Calculated properties

At the GGA-PBEsol level, a neutral Ge monovacancy (VGe) in SrMg2PtGe in #107 (25-atom cell, from the pure elements) shows a defect formation energy of 1.47 eV. At the DFT-LDA level, the (001) surface of tetragonal Na3SbS4 in P-421c (10.8 Å film) shows a valence band maximum below the vacuum level of 6.17 eV. At the HISS+SOC level, the (11-20) surface of NaAg2TlSe2 in P-3m1 (11.1 Å film) shows a calculated electronic band gap of 1.41 eV. According to HSE12s, a neutral Ba monovacancy (VBa) (site 1 of 2) in BaO2 in #64 (24-atom cell) has a calculated largest eigenvalue gap in the neighborhood of the Fermi level of 2.902 eV, a calculated energy gap between occupied and unoccupied states of 1.246 eV, a net spin magnetisation per cell of 2 μB and a largest atomic spin magnetic moment of 0.390 μB. According to r²SCAN, Ba15ZrCa8Au8 in #107 has an a-axis length of 11.00 Å and a unit-cell edge length c of 21.35 Å. At the HSE level, the (110) surface of YScCu2 in P4/mmm (4.7 Å film) shows a WF of 3.39 eV. According to rMS-RPBEl, Ca4Zn2Al in #166 has a density of electronic states g(E) within roughly 0.2 eV on either side of the Fermi level of 0.706 states/eV per atom. According to r²SCAN, a neutral Ga monovacancy (VGa) in SrZn3Ga2 in #191 (36-atom cell) has a density of electronic states g(E) within roughly 0.4 eV on either side of the Fermi level of 0.304 states/eV per atom. According to PET-OMAD-S (machine-learned potential), Zr2Pt2GaSb in #122 has a lowest zone-center optical phonon frequency (negative if imaginary) of 97.64 cm⁻¹. At the rVV10 level, a sheet of SnZnSe2 in P63mc (3 layers) (remark: doubtful) shows an electron affinity of 5.90 eV. At the HSE level, a neutral Hf-on-Pt antisite defect (HfPt) in HfPtPd2 in #123 (32-atom cell, from the pure elements) (remark: doubtful: it includes the strain energy of another functional's geometry) shows a defect formation energy of 3.28 eV. At the rev-vdW-DF2 level, a 2D sheet of Sc2Se3 in #164 (3 layers) shows a valence band maximum below the vacuum level of 6.38 eV. According to SevenNet-0 (machine-learned potential), a neutral Ni-on-Fe antisite defect (NiFe) (next to 4 Ni and 8 Pd) in MnFe2Pd4Ni5 in #99 (48-atom cell, from the pure elements) has a defect formation energy of 0.35 eV. At the HSEsol level, Ir7NiSn2Ge2 in #8 shows a density of electronic states g(E) within roughly 0.4 eV on either side of the Fermi level of 0.428 states/eV per atom. According to r2SCAN+D3(BJ), CaY2O2 in #139 has a density of electronic states g(E) within roughly 0.2 eV on either side of the Fermi level of 0.525 states/eV per atom. At the HSE06+D3 level, WMoS3Se in Pmn21 shows a calculated electronic band gap of 1.55 eV.